Simulation summary

At the r²SCANh level, MnV2O6 (P42/mnm) shows a net magnetic moment μ of 0.56 μB per atom. According to SCAN, Bi2Ru2O7 (Fd-3m) has a D_calc of 8.83 g/cm3 and an electronic DOS g(EF) of 0.24 per eV per atom. At the r2SCAN meta-GGA level, a (112)-oriented surface of tetragonal BaZn2N2 (I4_1/amd, no. 141) shows a surface energy of 0.87 J/m2. According to r²SCAN+rVV10, Ag8TlSe (Cmcm) has a D_calc of 9.91 g/cm3, a cohesive energy (E_coh) of 3.12 eV atom⁻¹ and an electronic DOS g(EF) of 0.246 per eV per atom. At the r²SCAN+U level, orthorhombic Nb2V4O9 (Pbcn, no. 60) shows a D_calc of 5.31 g/cm3 and a signed distance to the hull of all other phases (positive above) of 6 meV/atom. At the r2SCAN meta-GGA level, cubic ScRu3C (Pm-3m, no. 221) shows a volume per atom of 13.3 Å3/atom. According to r²SCAN+rVV10, Ir3Ge2Te (P21/c) has a ΔEf of -0.24 eV atom⁻¹. According to r²SCAN+rVV10, orthorhombic Bi3SiS6 (Cmc2_1, no. 36) has a net magnetic moment μ of 0.00 μB per atom. According to Boltzmann equation in PET-MAD, on a structure that the potential relaxed and DFT didn't, orthorhombic TlCdSbS3 (Pmn2_1, no. 31) (temperature: 300) has a wave-like tunneling fraction of κL at 300 K from the Boltzmann transport equation with a machine learning potential of 30.00 %, a relative contribution of four-phonon processes to the scattering of heat-carrying modes at 300 K, from the Boltzmann transport equation with a machine-learned potential of 14.7 %, a phonon mean free path at which the normalized cumulative κL reaches 0.5 (BTE with an MLFF, T = 300 K) of 12.6 nm, a MLIP lattice thermal conductivity in the a direction at 300 K from the phonon BTE of 0.55 W/mK, a b-axis lattice thermal conductivity at 300 K (machine-learned interatomic potential, phonon BTE) of 0.32 W/mK and a phonon thermal conductivity along the c axis at 300 K from the BTE with an ML potential of 0.45 W/mK. At the r2SCAN meta-GGA level, the (111) surface of half-Heusler ScAuSn (F-43m) (remark: may be polar) shows a surface energy of 1.35 J/m2. According to r2SCAN meta-GGA, monoclinic Ga3Al3O8 (Cm, no. 8) has an elastic shear modulus of 61.6 GPa and a Young's modulus of 162 GPa. At the Meep, on r²SCAN level, ReB2-type MnB2 shows an extinction ratio of the wire grid at 365 nm of 45.6 dB and a wire grid polarizer transmission (365 nm) of 61 %. According to r2SCAN meta-GGA, monoclinic AlSnF5 (C2/m, no. 12) has a theoretical bandgap energy of 5.24 eV. At the r²SCANh level, orthorhombic CaPbTi2O6 (Pmn2_1, no. 31) shows an ε∞ of 5.89, a frequency of the lowest Γ-point optical mode of 36 cm-1 and a maximum zone-center phonon frequency with LO-TO splitting of 827 cm-1. At the r2SCAN meta-GGA level, orthorhombic TlAsO2 (Pbcm, no. 57) shows a volume per atom of 20.2 Å3/atom. At the r²SCAN+rVV10 level, Tl2SiTe4 (P21/c) shows an elastic shear modulus of 9 GPa and a Young's modulus of 23 GPa.